Calculated properties

Task: estimate the HSE06 result for Cs$_3$RbOI$_2$ (space group Immm) (+2% biaxial strain in the (001) plane).
Answer: calculated direct band gap 2.030 eV, strain-induced change in total energy 2.409 meV/atom and mean in-plane stress σ$_∥$ (positive = tensile) 0.408 GPa

Q: What does r2SCAN give for K$_2$MgZrSe$_3$S (space group C2/m) (C2/m order with 44% unlike pairs)?
A: The volume per atom is 25.5 Å³/atom.

Q: What does HSE06 give for Nb$_2$CoSb (space group P2$_1$/m) (remark: doubtful)?
A: The formation energy from the elements is -0.18 eV atom⁻¹.

Task: estimate the SCAN result for TiNbN2 (space group R-3m) (remark: doubtful: it includes the strain energy of another functional's geometry).
Answer: formation energy from the elements -1.50 eV atom⁻¹

Q: What does HSE06 give for Ti$_2$Rh$_2$CoCuAl$_2$ (space group P-4m2)?
A: The net spin moment is 0.15 Bohr magnetons per atom.

Q: What does PBEsol give for Cu$_3$AsSe$_4$ (space group Pmn2$_1$)?
A: The volumetric mass density is 5.751 g/cm3, the average nearest-neighbour interatomic distance is 2.369 Å, the unit-cell edge length a is 7.778 Å, the unit-cell parameter b is 6.712 Å, the c lattice constant is 6.431 Å and the average distance from the Se site to its 4 nearest neighbors is 2.390 Å.
As measured, Cu3AsSe4 (sphalerite) has a density of 5.61 g/cm³ (experimental).

Task: estimate the BEEF-vdW result for RuCo$_6$ (space group C2/m) (+1% biaxial strain in the (100) plane).
Answer: mean density of states in a window of roughly ±0.2 eV centred on E$_F$ 1.462 states/eV per atom, DOS spin polarization near E$_F$ -31.76 % and maximum site-projected spin moment 1.661 μB

Q: What does PBEsol give for rock-salt yttrium(III) nitride (space group Fm-3m) (+1.5% uniaxial strain along [001], other dimensions held)?
A: The optical absorption threshold at 10 per micron is 0.869 eV, the reflectance at 589 nm is 28.55 %, the index of refraction at 589 nm is 2.865, the extinction coefficient at 589 nm is 1.049, the index of refraction at 193 nm is 2.501 and the extinction coefficient at 193 nm is 1.302.

Q: What does M06-SX give for platinous sulfide (space group P4$_2$/mmc)?
A: The calculated E$_{gap}$ is 2.10 eV.
Experiment gives it an optical gap of 0.8 eV (300 K, direct).

Task: estimate the r2SCAN result for Pb$_2$Si$_5$C$_5$Sn$_2$ (space group R3m).
Answer: formation energy from the elements 0.47 eV atom⁻¹

Task: estimate the r2SCAN result for KCoGaF$_6$ (space group P312).
Answer: formation energy from the elements -2.71 eV atom⁻¹

Q: What does r2SCAN give for SrSbS$_4$ (space group P-1) (+3% biaxial strain in the (001) plane, other dimensions held) (remark: doubtful)?
A: The hole effective mass m$_h$* harmonically averaged over directions is 1.655 m_0.